Simulation summary

HfZr₃P₄ (No. 221), neutral Vac(Zr) defect, 32-atom cell; r2SCAN; mean outward shift of the defect site's first shell of neighbours -0.059 Å; largest shift of a host atom 0.060 Å
CaIrO3 (P6322); MN15-L; density of states within about 0.4 eV of the Fermi level 0.433 states/eV per atom
CaY₂Cu₂Al₇ (No. 12), neutral Vac(Y) defect, 36-atom cell, from the pure elements; HSE06 (remark: doubtful: it includes the strain energy of another functional's geometry); formation energy 2.9 eV
Pb₄SnSe₂Te₃ (No. 107); PBEsol; volume 31 Å³ per atom
CdZn5S4Te2 (P3m1), P substituting for S (site 4 of 4), 1 in 16; AM05 (remark: doubtful: it includes the strain energy of another functional's geometry); substitution energy 2.0 eV
CaLaSi₂ (No. 63); BLYP (remark: doubtful: it includes the strain energy of another functional's geometry); formation energy -0.6 eV per atom
GaAlNP (No. 31); rSCAN; calculated gap between filled and empty levels 0.053 eV
L12 Fe₃Pt, Nb(Fe) defect, 1 in 24; HSE06 (remark: doubtful: the cell isn't fully relaxed); density of states within about 0.4 eV of the Fermi level 0.422 states/eV per atom; spin polarisation near the Fermi level -46.90 %; net spin moment of the cell 73.11 μB; largest spin moment on one atom 3.407 μB